chalcopyrite-type zinc germanium phosphide, -1% biaxial strain parallel to (110)
functional: GGA-PBEsol
remark: doubtful
static relative permittivity: 14
experiment: unstrained ZnGeP2 (chalcopyrite, I-42d): static permittivity 11.48

LaMnSbO6 (P312)
functional: mTASK
largest local magnetic moment (spin contribution): 3.160 μB

4H-silicon carbide
functional: PET-OMAD-S (machine-learned potential)
G_Hill: 176.9 GPa
aggregate Young's modulus Y (VRH): 415.5 GPa
C11: 474.1 GPa
C12: 111.9 GPa
C13: 53.33 GPa
C33: 530.9 GPa
experiment: Young's modulus 440 GPa (mixed 4H and 6H, ceramic, 1 wt% C added, 0.22 wt% O in powder, mainly 6H), C11 502 GPa (hexagonal (4H, 6H), single crystal, one value given for both 4H and 6H), C12 95 GPa (hexagonal (4H, 6H), single crystal, one value given for both 4H and 6H), C13 52 GPa (4H, 300 K), C33 553 GPa (4H, 300 K); SiC (phase not stated): shear modulus 168 GPa (298 K)

SiS2F5 (C2/m)
functional: r2SCAN+D3(BJ)
density of states N(E) averaged over approximately EF ± 0.4 eV: 0.136 states/eV per atom
maximum phonon frequency at Γ (simulation cell): 781.1 cm^-1